We ran HSE06+D3(BJ) on Ta2Se (P4/nmm) (uniaxially strained by +1.6% along [100]) and found that its DOS within ~0.2 eV of E_F is 0.395 states/eV per atom, its energy difference ΔE with respect to the unstrained lattice is 2.800 meV/atom and its uniaxial stress σ (positive in tension) is 3.256 GPa.

We ran LDA on Ni2AgGa2 (P-3m1) and found that its DOS within ~0.2 eV of E_F is 0.435 states/eV per atom.